compound & system & functional & remark & ground-state Bader charge of Ti [e] & atoms-in-molecules (AIM) charge on Ti with the core vacancy present and its charge counted [e] \\
\hline
clean (001) face of TiSi$_{2}$ in the C54 structure & surface Ti atom (bonded to 7 Si, and to N of the adsorbate; level with the adsorbate-free surface's top heavy atom) beside intact adsorbed aniline, surface coverage 0.64 nm⁻² & r²SCAN on r²SCAN+rVV10 geometries & the thin slab distorts; the surface is metastable, as it has a lower form; a bond of the surface opens & 1.31 & 0.91 \\